Simulation summary

Within HSE06 on r2SCAN+rVV10 geometries, zinc blende Al0.75Sc0.25N with Gd on 16.7% of the cation sites (stress-free, one quasi-random Al28Sc12Gd8N48 cell) (remark: not checked against measurements; 4f levels left out) is found to have a VBM position with the wurtzite VBM as zero, anion-aligned of -0.10 eV and a lowest unoccupied level relative to that of the wurtzite phase, aligned at the anions of -0.49 eV.

zinc blende Ga0.75Sc0.25N with Gd on 12.5% of the cation sites (stress-free, one quasi-random Ga30Sc12Gd6N48 cell) was studied in HSE06 on r2SCAN+rVV10 geometries (remark: not checked against measurements; 4f levels left out), where its VBM position with the wurtzite VBM as zero, anion-aligned equals -0.05 eV and its lowest unoccupied level relative to that of the wurtzite phase, aligned at the anions equals -0.17 eV.

zincblende AlN with 50% Sc cation substitution (stress-free, one quasi-random Al24Sc24N48 cell) was studied in HSE06 on r2SCAN+rVV10 geometries (remark: not checked against measurements), where its VBM position with the wurtzite VBM as zero, anion-aligned equals -0.45 eV and its lowest unoccupied level relative to that of the wurtzite phase, aligned at the anions equals -0.34 eV.

rock salt AlN with Y on 33.3% of the cation sites (stress-free, one quasi-random Al32Y16N48 cell) was studied in HSE06 on r2SCAN+rVV10 geometries (remark: not checked against measurements), where its VBM position with the wurtzite VBM as zero, anion-aligned equals 0.65 eV and its lowest unoccupied level relative to that of the wurtzite phase, aligned at the anions equals -0.37 eV.

NaCl-type Al0.75Sc0.25N with La substituting 2.08% of the cations (stress-free, one quasi-random Al35Sc12LaN48 cell) was studied in HSE06 on r2SCAN+rVV10 geometries (remark: not checked against measurements), where its VBM position with the wurtzite VBM as zero, anion-aligned equals 1.26 eV and its lowest unoccupied level relative to that of the wurtzite phase, aligned at the anions equals -0.69 eV.

Within HSE06 on r2SCAN+rVV10 geometries, rock salt Ga0.75Sc0.25N with Lu on 2.08% of the cation sites (stress-free, one quasi-random Ga35Sc12LuN48 cell) (remark: not checked against measurements) is found to have a VBM position with the wurtzite VBM as zero, anion-aligned of 0.60 eV and a lowest unoccupied level relative to that of the wurtzite phase, aligned at the anions of -0.40 eV.

layered hexagonal (held flat) ZnO with Mg on 4.17% of the cation sites (stress-free, one quasi-random Zn46Mg2O48 cell) was studied in HSE06 on r2SCAN+rVV10 geometries (remark: not checked against measurements), where its VBM position with the wurtzite VBM as zero, anion-aligned equals -0.08 eV and its lowest unoccupied level relative to that of the wurtzite phase, aligned at the anions equals 0.05 eV.

Within HSE06 on r2SCAN+rVV10 geometries, layer-ordered In-substituted AlN (layered hexagonal, no buckling allowed, 8.33 cation% In in total, all in alternate basal planes) (stress-free, Al44In4N48 cell) (remark: not checked against measurements) is found to have a VBM position with the wurtzite VBM as zero, anion-aligned of 1.03 eV and a lowest unoccupied level relative to that of the wurtzite phase, aligned at the anions of 0.34 eV.

Within HSE06 on r2SCAN+rVV10 geometries, rs-Al0.83Sc0.17N doped with 12.5% O (anion-site basis) and containing 4.17% compensating cation vacancies (cation-site basis) (stress-free, one quasi-random Al38Sc8N42O6 cell) (remark: not checked against measurements) is found to have a VBM position with the wurtzite VBM as zero, anion-aligned of 0.12 eV and a lowest unoccupied level relative to that of the wurtzite phase, aligned at the anions of -0.61 eV.

Within HSE06 on r2SCAN+rVV10 geometries, Be-substituted ZnO in the layered hexagonal phase, kept flat, with Be at 50% cation-site occupancy (stress-free, one quasi-random Zn24Be24O48 cell) (remark: not checked against measurements) is found to have a VBM position with the wurtzite VBM as zero, anion-aligned of 0.01 eV and a lowest unoccupied level relative to that of the wurtzite phase, aligned at the anions of -0.05 eV.

Within HSE06 on r2SCAN+rVV10 geometries, layered hexagonal (held flat) AlN with Sc on 33.3% of the cation sites, with the dopants confined to every second basal plane (stress-free, Al32Sc16N48 cell) (remark: not checked against measurements) is found to have a VBM position with the wurtzite VBM as zero, anion-aligned of 1.37 eV and a lowest unoccupied level relative to that of the wurtzite phase, aligned at the anions of -0.05 eV.

Within HSE06 on r2SCAN+rVV10 geometries, NaCl-type GaN with Sc substituting 20.8% of the cations (stress-free, one quasi-random Ga38Sc10N48 cell) (remark: not checked against measurements) is found to have a VBM position with the wurtzite VBM as zero, anion-aligned of 0.57 eV and a lowest unoccupied level relative to that of the wurtzite phase, aligned at the anions of -0.36 eV.

NaCl-type Al0.67Sc0.33N with Lu substituting 12.5% of the cations (stress-free, one quasi-random Al26Sc16Lu6N48 cell) was studied in HSE06 on r2SCAN+rVV10 geometries (remark: not checked against measurements), where its VBM position with the wurtzite VBM as zero, anion-aligned equals 1.18 eV and its lowest unoccupied level relative to that of the wurtzite phase, aligned at the anions equals -1.28 eV.

zincblende Ga0.75Sc0.25N with 16.7% Y cation substitution (stress-free, one quasi-random Ga28Sc12Y8N48 cell) was studied in HSE06 on r2SCAN+rVV10 geometries (remark: not checked against measurements), where its VBM position with the wurtzite VBM as zero, anion-aligned equals -0.07 eV and its lowest unoccupied level relative to that of the wurtzite phase, aligned at the anions equals -0.14 eV.

Within HSE06 on r2SCAN+rVV10 geometries, zincblende ZnO with 16.7% Sr cation substitution (stress-free, one quasi-random Zn40Sr8O48 cell) (remark: not checked against measurements) is found to have a VBM position with the wurtzite VBM as zero, anion-aligned of 0.02 eV and a lowest unoccupied level relative to that of the wurtzite phase, aligned at the anions of -0.04 eV.

zinc blende Al0.67Sc0.33N doped with Ge on 12.5% of cation sites, charge-compensated by cation vacancies on 4.17% of cation sites (stress-free, one quasi-random Al24Sc16Ge6N48 cell) was studied in HSE06 on r2SCAN+rVV10 geometries (remark: not checked against measurements), where its VBM position with the wurtzite VBM as zero, anion-aligned equals -0.08 eV and its lowest unoccupied level relative to that of the wurtzite phase, aligned at the anions equals -0.55 eV.

Within HSE06 on r2SCAN+rVV10 geometries, layered hexagonal (held flat) GaN with Mg on 8.33% of the cation sites and Ti on 8.33% of the cation sites (stress-free, one quasi-random Ga40Mg4Ti4N48 cell) (remark: not checked against measurements) is found to have a VBM position with the wurtzite VBM as zero, anion-aligned of 0.47 eV and a lowest unoccupied level relative to that of the wurtzite phase, aligned at the anions of 0.21 eV.

Y-substituted AlN in the layered hexagonal phase, kept flat, with Y at 25% cation-site occupancy (stress-free, one quasi-random Al36Y12N48 cell) was studied in HSE06 on r2SCAN+rVV10 geometries (remark: not checked against measurements), where its VBM position with the wurtzite VBM as zero, anion-aligned equals 1.05 eV and its lowest unoccupied level relative to that of the wurtzite phase, aligned at the anions equals -0.33 eV.

Within HSE06 on r2SCAN+rVV10 geometries, Mg/Ta co-doped rocksalt AlN with 25% Mg and 12.5% Ta on the cation sites (stress-free, one quasi-random Al30Mg12Ta6N48 cell) (remark: not checked against measurements) is found to have a VBM position with the wurtzite VBM as zero, anion-aligned of -0.04 eV and a lowest unoccupied level relative to that of the wurtzite phase, aligned at the anions of -0.44 eV.

Mg/Hf co-doped rocksalt AlN with 16.7% Mg and 16.7% Hf on the cation sites (stress-free, one quasi-random Al32Mg8Hf8N48 cell) was studied in HSE06 on r2SCAN+rVV10 geometries (remark: not checked against measurements), where its VBM position with the wurtzite VBM as zero, anion-aligned equals 0.15 eV and its lowest unoccupied level relative to that of the wurtzite phase, aligned at the anions equals -0.37 eV.

Within HSE06 on r2SCAN+rVV10 geometries, Ca+Ta co-substituted GaN in the zinc blende structure (cation site fractions: Ca 25%, Ta 12.5%) (stress-free, one quasi-random Ga30Ca12Ta6N48 cell) (remark: not checked against measurements) is found to have a VBM position with the wurtzite VBM as zero, anion-aligned of 0.00 eV and a lowest unoccupied level relative to that of the wurtzite phase, aligned at the anions of -0.19 eV.

Within HSE06 on r2SCAN+rVV10 geometries, zinc blende GaN with B on 20.8% of the cation sites (stress-free, one quasi-random Ga38B10N48 cell) (remark: not checked against measurements) is found to have a VBM position with the wurtzite VBM as zero, anion-aligned of -0.22 eV and a lowest unoccupied level relative to that of the wurtzite phase, aligned at the anions of -0.12 eV.

zincblende AlN with 33.3% Yb cation substitution (stress-free, one quasi-random Al32Yb16N48 cell) was studied in HSE06 on r2SCAN+rVV10 geometries (remark: not checked against measurements; 4f levels left out), where its VBM position with the wurtzite VBM as zero, anion-aligned equals -0.06 eV and its lowest unoccupied level relative to that of the wurtzite phase, aligned at the anions equals -0.38 eV.

Ca+Hf co-substituted GaN in the zinc blende structure (cation site fractions: Ca 16.7%, Hf 16.7%) (stress-free, one quasi-random Ga32Ca8Hf8N48 cell) was studied in HSE06 on r2SCAN+rVV10 geometries (remark: not checked against measurements), where its VBM position with the wurtzite VBM as zero, anion-aligned equals -0.22 eV and its lowest unoccupied level relative to that of the wurtzite phase, aligned at the anions equals -0.09 eV.

Within HSE06 on r2SCAN+rVV10 geometries, vacancy-compensated Ca-doped zinc-blende Al0.75Sc0.25N (6.25% of cation sites substituted, 2.08% of N sites vacant) (stress-free, one quasi-random Al33Sc12Ca3N47 cell) (remark: not checked against measurements) is found to have a VBM position with the wurtzite VBM as zero, anion-aligned of -0.19 eV and a lowest unoccupied level relative to that of the wurtzite phase, aligned at the anions of -1.24 eV.

Zn+Si co-substituted GaN in the zinc blende structure (cation site fractions: Zn 4.17%, Si 4.17%) (stress-free, one quasi-random Ga44Zn2Si2N48 cell) was studied in HSE06 on r2SCAN+rVV10 geometries (remark: not checked against measurements), where its VBM position with the wurtzite VBM as zero, anion-aligned equals 0.36 eV and its lowest unoccupied level relative to that of the wurtzite phase, aligned at the anions equals -0.19 eV.

Within HSE06 on r2SCAN+rVV10 geometries, Ga-substituted Al0.67Sc0.33N in the layered hexagonal phase, kept flat, with Ga at 33.3% cation-site occupancy (stress-free, one quasi-random Sc16Al16Ga16N48 cell) (remark: not checked against measurements) is found to have a VBM position with the wurtzite VBM as zero, anion-aligned of 1.10 eV and a lowest unoccupied level relative to that of the wurtzite phase, aligned at the anions of -0.27 eV.

Within HSE06 on r2SCAN+rVV10 geometries, layered hexagonal Al0.75Sc0.25N with Ti donors on 12.5% of the cation sublattice and compensating metal-site vacancies on 4.17% of it, flat layers imposed (stress-free, one quasi-random Al28Sc12Ti6N48 cell) (remark: not checked against measurements) is found to have a VBM position with the wurtzite VBM as zero, anion-aligned of 0.65 eV and a lowest unoccupied level relative to that of the wurtzite phase, aligned at the anions of -0.24 eV.

Ti/C co-substituted B1-Al0.67Sc0.33N (Ti on 4.17% of cation sites, C on 4.17% of anion sites) (stress-free, one quasi-random Al30Sc16Ti2C2N46 cell) was studied in HSE06 on r2SCAN+rVV10 geometries (remark: not checked against measurements), where its VBM position with the wurtzite VBM as zero, anion-aligned equals 0.73 eV and its lowest unoccupied level relative to that of the wurtzite phase, aligned at the anions equals -1.13 eV.

Within HSE06 on r2SCAN+rVV10 geometries, Ca+Ge co-substituted GaN in the zinc blende structure (cation site fractions: Ca 16.7%, Ge 16.7%) (stress-free, one quasi-random Ga32Ca8Ge8N48 cell) (remark: not checked against measurements) is found to have a VBM position with the wurtzite VBM as zero, anion-aligned of -0.13 eV and a lowest unoccupied level relative to that of the wurtzite phase, aligned at the anions of -0.04 eV.

Within HSE06 on r2SCAN+rVV10 geometries, zincblende Ga0.75Sc0.25N with 8.33% In cation substitution (stress-free, one quasi-random Ga32Sc12In4N48 cell) (remark: not checked against measurements) is found to have a VBM position with the wurtzite VBM as zero, anion-aligned of -0.15 eV and a lowest unoccupied level relative to that of the wurtzite phase, aligned at the anions of -0.18 eV.

zinc blende GaN with Hf on 12.5% of the cation sites and compensating vacancies on 4.17% of the cation sites (stress-free, one quasi-random Ga40Hf6N48 cell) was studied in HSE06 on r2SCAN+rVV10 geometries (remark: not checked against measurements), where its VBM position with the wurtzite VBM as zero, anion-aligned equals 0.07 eV and its lowest unoccupied level relative to that of the wurtzite phase, aligned at the anions equals -0.20 eV.